At the hybrid DFT (HSE06) level, an yttrium-for-barium substitution in B8 baria (remark: further charges may be stable) shows a transition level ε(1+/0) measured from the VBM of 3.79 eV and a transition level ε(1+/0) measured down from the CBM of 0.02 eV.

At the DFT (r2SCAN) level, interstitial nitrogen paired with a sulfur-for-nitrogen substitution in GaN (gallium mononitride) (remark: the host may rearrange around S_N–N_i(+2)) shows a transition level ε(2+/1+) measured from the VBM of -0.03 eV.

At the hybrid DFT (HSE06) level, a nitrogen vacancy in ZnBeSi₂N₄ [I-4, tetragonal] (remark: further charges may be stable) shows a transition level ε(3+/1+) measured from the VBM of 0.60 eV, a transition level ε(3+/1+) measured down from the CBM of 4.18 eV, a transition level ε(1+/0) measured from the VBM of 3.69 eV, a transition level ε(1+/0) measured down from the CBM of 1.10 eV, a transition level ε(0/1−) measured from the VBM of 4.35 eV and a transition level ε(0/1−) measured down from the CBM of 0.43 eV.

According to r2SCAN with HSE06 band edges, Ti on Al's site in alpha-CaAlF5 [C2/c] has a transition level ε(1+/0) measured from the VBM of 4.92 eV, a transition level ε(1+/0) measured down from the CBM of 4.71 eV, a transition level ε(0/1−) measured from the VBM of 8.29 eV and a transition level ε(0/1−) measured down from the CBM of 1.35 eV.